DFT results

r2SCAN+rVV10 gives Si2H6/Si(100)-(2×1)-Cl (one Cl bonded to each dimer atom) (coverage 0.85 per nm², reacted: split into SiH3Cl (with Cl from the surface, unbound) and SiH3 (on Si), 1 Si-Si bond opened) (remark: not checked against measurements; other products may be lower) a reactive adsorption energy from the gas (negative if exothermic) of -0.49 eV. r2SCAN+rVV10 gives Zr(OiPr)4 adsorbed on α-cristobalite SiO2(101) with 4.9 single silanols per nm² (coverage 0.61 per nm², reacted: ZrC12H29O4 (with H from the surface, on O)) (remark: this method missed its lab check; counts from the monomer, though the vapour can be largely dimers; other products may be lower) a reactive adsorption energy from the gas (negative if exothermic) of -2.12 eV.